compound  symmetry  method  result
BaTm2NiO5  Immm, no. 71  r2SCAN+U  DOS effective mass md* of the conduction band 0.73 m_0; electron effective density of states (Nc) at 300 K 1.6e+19 per cm³; splitting between the lowest CB and the next like-spin CB 0.74 eV; effective mass of holes 1.6 m_0; mh* (DOS) 2.6 m_0; NV (300 K) 1e+20 per cm³
Ba4AgAu3  Pm, no. 6  DFT-r2SCAN  Drude plasma energy ħΩ_p 2.65 eV; RMS Fermi velocity 3.79 ×10⁵ m/s; ρλ 28.6 ×10⁻¹⁶ Ω m²; plasma frequency along the direction where it is lowest 2.38 eV; ωp,max 2.97 eV; resistivity–mean free path product along the best axis 23.8 ×10⁻¹⁶ Ω m²
KLiFeBr5  C2/c, no. 15  r2SCAN+U+rVV10  hole mass along an axis tilted 9° from [101] 2.2 m_0; hole mass along an axis tilted 7° from [10−1] 11 m_0; hole effective mass along [010] 18 m_0
Ta3Mo2Rh  Cmmm, no. 65  DFT-r2SCAN  average volume per atom 16.4 Å³/atom